First-principles data

[HSE06] orthorhombic ordered Hg0.2Cd0.8S [#36]: calculated lowest direct bandgap = 1.79 eV, bandgap calculated with spin–orbit coupling (SOC) = 1.78 eV
[the study of doping limits (r²SCAN, against HSE06's band edges)] KBS2 [R-3c]: depth of the n-type pinning level below the bottom of the conduction band = 0.88 eV
[r2SCAN] Ti3W [P21/m]: cell volume per atom = 16.8 Å3/atom
[r2SCAN] tetragonal Ta8Ir intermetallic [#139]: bulk elastic modulus = 222 GPa